Calculated properties

At the r2SCAN level, GdNaO8Se2 (P-1, triclinic) shows a Se–O nearest-neighbor distance of 1.63 Å, a Gd–O nearest-neighbor distance of 2.32 Å and a Na–O nearest-neighbor distance of 2.34 Å.
At the r2SCAN level, AuBa2In7 (P-4m2, tetragonal) shows a Re(ε) at 633 nm of -4.4 and an imaginary part of the relative permittivity at 633 nm of 22.
According to r2SCAN, the 193Ir Mössbauer parameters of Bi3IrO7 (P-1, triclinic) has an average Mössbauer isomer shift (IS) referenced to iridium metal of -0.35 mm/s.
According to r2SCAN+U+rVV10, CsCa3Cu4Cl12 (R32) has a g(EF) of 0.66 per eV per atom.